Computed values

With harmonic transition-state theory on optB88-vdW//rev-vdW-DF2, we obtain for H2* → 2 H* on acac-precovered Mo(321) (2.4 acac/nm²) (1.67 nm² cell, acac: acetylacetonate) (remark: the same calculation in rev-vdW-DF2 missed its lab check on clean surfaces' barriers; it may split as it lands) a log10(k_f/s⁻¹) at 200 °C of 13.0, a log10(k_f/s⁻¹) at 300 °C of 13.0 and a log10(k_f/s⁻¹) at 400 °C of 13.0.